hexagonal ZrPdGa in P6̄m2, #187; r2SCAN; mean interband ε2 from 800 to 2500 nm 28
tetragonal Ca₂Pt₄CuP₃ in P4̄m2, #115; r2SCAN; mean interband ε2 from 800 to 2500 nm 20